{"formula": "HfGe(001) slab", "sg": "#62", "case": "sites: 1", "xc": "RPA, on RPBE's structures", "hydrogen adsorption energy in the random phase approximation [eV]": 0.08}